Simulation summary

PBEsol + non-self-consistent spin-orbit coupling on rescaled r2SCAN geometries gives a free-standing 0.46 nm diameter [0001] nanowire of Ta2N (P-3m1) (6 atoms per repeat, as Ta4N2, 300 K, current along the wire) (remark: not checked against measurements; run without spin, though it may be magnetic) a ballistic conductance (Fermi level shifted by -0.2 eV) of 1.00 G₀, a ballistic conductance (Fermi level shifted by -0.1 eV) of 1.15 G₀, a ballistic conductance (Fermi level shifted by +0.1 eV) of 1.99 G₀ and a ballistic conductance (Fermi level shifted by +0.2 eV) of 1.39 G₀.
RPBE on rescaled r2SCAN geometries predicts that an unsupported nanowire of diameter 0.6 nm with its axis along [010], made of Al1 Cu3 (Pmmn) (with the a axis shorter than b, 12 atoms per repeat, as Al3Cu9, 300 K, current along the wire) (remark: not checked against measurements; partly reconstructed from the ideal cut) has a ballistic conductance of 4.36 G₀, a ballistic conductance per cross-sectional area of 1.15 ×10¹⁵ S/m², a ratio to the bulk's ballistic conductance per area of 1.20 and a ratio to the bulk's conductivity (at the same constant relaxation time) of 0.903.
PBEsol on rescaled r2SCAN geometries gives an unsupported nanowire of diameter 0.45 nm with its axis along [10$\bar{1}$0], made of tantalum disilicide (P6$_{2}$22) (9 atoms per repeat, as Ta3Si6, 300 K, current along the wire) (remark: not checked against measurements; partly reconstructed from the ideal cut) a ballistic conductance of 2.05 G₀, a ballistic conductance per cross-sectional area of 1.02 ×10¹⁵ S/m², a ratio to the bulk's ballistic conductance per area of 2.84 and a ratio to the bulk's conductivity (at the same constant relaxation time) of 3.20.
r²SCAN predicts that an unsupported nanowire of diameter 1.48 nm with its axis along [110], made of copper dialuminide (I4/mcm) (102 atoms per repeat, as Al68Cu34, 300 K, current along the wire) (remark: not checked against measurements) has a ballistic conductance (Fermi level shifted by +0.2 eV) of 11.8 G₀.
PBEsol on rescaled r2SCAN geometries gives an unsupported nanowire of diameter 1.71 nm with its axis along [100], made of niobium monophosphide (I4$_{1}$md) (48 atoms per repeat, as Nb24P24, 300 K, current along the wire) (remark: not checked against measurements; another spin state competes) a ballistic conductance of 6.54 G₀, a ballistic conductance per cross-sectional area of 0.224 ×10¹⁵ S/m², a ratio to the bulk's ballistic conductance per area of 3.47, a ratio to the bulk's conductivity (at the same constant relaxation time) of 1.03 and a share of the ballistic conductance in the majority spin channel of 57 %.
RPBE on rescaled r2SCAN geometries gives an unsupported nanowire of diameter 1.28 nm with its axis along [110], made of Al3 Hf1 (I4/mmm) (D022 structure, 42 atoms per repeat, as Al31Hf11, 300 K, current along the wire) (remark: not checked against measurements) a ballistic conductance (Fermi level shifted by -0.2 eV) of 5.08 G₀, a ballistic conductance (Fermi level shifted by -0.1 eV) of 5.28 G₀, a ballistic conductance (Fermi level shifted by +0.1 eV) of 6.29 G₀ and a ballistic conductance (Fermi level shifted by +0.2 eV) of 7.25 G₀.
r²SCAN gives a free-standing 1.03 nm diameter [10-10] nanowire of Pd2Al3 (P-3m1) (38 atoms per repeat, as Al22Pd16, 300 K, current along the wire) (remark: not checked against measurements) a ballistic conductance (Fermi level shifted by -0.2 eV) of 5.09 G₀, a ballistic conductance (Fermi level shifted by -0.1 eV) of 2.71 G₀, a ballistic conductance (Fermi level shifted by +0.1 eV) of 3.90 G₀ and a ballistic conductance (Fermi level shifted by +0.2 eV) of 4.37 G₀.
PBEsol on rescaled r2SCAN geometries predicts that a free-standing 0.81 nm diameter [111] nanowire of OsAl (Pm-3m) (20 atoms per repeat, as Al10Os10, 300 K, current along the wire) (remark: not checked against measurements; partly reconstructed from the ideal cut; functionals differ widely on its moments) has a ballistic conductance (Fermi level shifted by -0.2 eV) of 4.14 G₀, a ballistic conductance (Fermi level shifted by -0.1 eV) of 4.61 G₀, a ballistic conductance (Fermi level shifted by +0.1 eV) of 3.78 G₀ and a ballistic conductance (Fermi level shifted by +0.2 eV) of 3.79 G₀.
r2SCAN on rescaled PBEsol geometries predicts that a free-standing 1.52 nm diameter [2-1-10] nanowire of Co (P63/mmc) (43 atoms per repeat, 300 K, current along the wire) (remark: not checked against measurements; a lower magnetic state may have been missed) has a ballistic conductance (Fermi level shifted by -0.2 eV) of 24.7 G₀, a ballistic conductance (Fermi level shifted by -0.1 eV) of 26.2 G₀, a ballistic conductance (Fermi level shifted by +0.1 eV) of 28.1 G₀ and a ballistic conductance (Fermi level shifted by +0.2 eV) of 29.4 G₀.
RPBE on rescaled r2SCAN geometries gives an unsupported nanowire of diameter 0.78 nm with its axis along [100], made of titanium disilicide (Cmcm) (12 atoms per repeat, as Ti4Si8, 300 K, current along the wire) (remark: not checked against measurements) a ballistic conductance of 3.16 G₀, a ballistic conductance per cross-sectional area of 0.498 ×10¹⁵ S/m², a ratio to the bulk's ballistic conductance per area of 1.40, a ratio to the bulk's conductivity (at the same constant relaxation time) of 0.990 and a share of the ballistic conductance in the majority spin channel of 39 %.
RPBE on rescaled r2SCAN geometries predicts that a free-standing 0.82 nm diameter [100] nanowire of PtAl2 (Fm-3m) (18 atoms per repeat, as Al12Pt6, 300 K, current along the wire) (remark: not checked against measurements) has a ballistic conductance (Fermi level shifted by -0.2 eV) of 3.26 G₀, a ballistic conductance (Fermi level shifted by -0.1 eV) of 3.83 G₀, a ballistic conductance (Fermi level shifted by +0.1 eV) of 3.58 G₀ and a ballistic conductance (Fermi level shifted by +0.2 eV) of 2.39 G₀.
RPBE on rescaled r2SCAN geometries predicts that an unsupported nanowire of diameter 2.33 nm with its axis along [100], made of nickel monoaluminide (Pm$\bar{3}$m) (104 atoms per repeat, as Al52Ni52, 300 K, current along the wire) (remark: not checked against measurements) has a ballistic conductance (Fermi level shifted by -0.2 eV) of 43.9 G₀, a ballistic conductance (Fermi level shifted by -0.1 eV) of 44.1 G₀, a ballistic conductance (Fermi level shifted by +0.1 eV) of 40.9 G₀ and a ballistic conductance (Fermi level shifted by +0.2 eV) of 41.4 G₀.
PBEsol + non-self-consistent spin-orbit coupling on rescaled r2SCAN geometries predicts that a free-standing 0.98 nm diameter [2-1-10] nanowire of Pt2Al3 (P-3m1) (20 atoms per repeat, as Al12Pt8, 300 K, current along the wire) (remark: not checked against measurements; partly reconstructed from the ideal cut) has a ballistic conductance of 7.08 G₀, a ballistic conductance per cross-sectional area of 0.727 ×10¹⁵ S/m², a ratio to the bulk's ballistic conductance per area of 1.52 and a ratio to the bulk's conductivity (at the same constant relaxation time) of 0.821.
PBEsol + non-self-consistent spin-orbit coupling on rescaled r2SCAN geometries predicts that an unsupported nanowire of diameter 1.49 nm with its axis along [110], made of purple gold (Fm$\bar{3}$m) (41 atoms per repeat, as Al27Au14, 300 K, current along the wire) (remark: not checked against measurements; partly reconstructed from the ideal cut) has a ballistic conductance (Fermi level shifted by -0.2 eV) of 9.41 G₀, a ballistic conductance (Fermi level shifted by -0.1 eV) of 9.53 G₀, a ballistic conductance (Fermi level shifted by +0.1 eV) of 10.9 G₀ and a ballistic conductance (Fermi level shifted by +0.2 eV) of 10.9 G₀.
PBEsol + non-self-consistent spin-orbit coupling on rescaled r2SCAN geometries predicts that an unsupported nanowire of diameter 0.43 nm with its axis along [100], made of tantalum mononitride (Fm$\bar{3}$m) (6 atoms per repeat, as Ta3N3, 300 K, current along the wire) (remark: not checked against measurements) has a ballistic conductance (Fermi level shifted by -0.2 eV) of 2.96 G₀, a ballistic conductance (Fermi level shifted by -0.1 eV) of 2.98 G₀, a ballistic conductance (Fermi level shifted by +0.1 eV) of 2.02 G₀ and a ballistic conductance (Fermi level shifted by +0.2 eV) of 2.00 G₀.
r²SCAN predicts that an unsupported nanowire of diameter 2.05 nm with its axis along [100], made of tantalum monophosphide (I4$_{1}$md) (70 atoms per repeat, as Ta35P35, 300 K, current along the wire) (remark: not checked against measurements; partly reconstructed from the ideal cut; magnetic here, unlike the bulk, perhaps spuriously; another spin state competes; the k-mesh may miscount a channel) has a ballistic conductance of 7.23 G₀, a ballistic conductance per cross-sectional area of 0.169 ×10¹⁵ S/m², a ratio to the bulk's ballistic conductance per area of 3.31, a ratio to the bulk's conductivity (at the same constant relaxation time) of 1.10 and a share of the ballistic conductance in the majority spin channel of 51 %.